DFT results

| formula | case | theory | remark | surface-normal component of the infrared intensity per cell [km/mol] |
|---|---|---|---|---|
| α-cristobalite SiO2(101) surface with 4.9 single silanol groups per nm² | band of the rock of CH3 bonded to Si (mixed with the antisymmetric Si-C stretch of CH3 bonded to Si; the 2nd highest in wavenumber of 3 such; 2 modes per cell) at the reacting site before the step O-SiMe3* + ZnEt2 → O-ZnEt* + SiMe3Et (earlier: SiMe3(NMe2) binds at O-H and loses NMe2 as HNMe2), in-plane cell area of 1.6 nm² | PBEsol | not checked against measurements | 0.0 |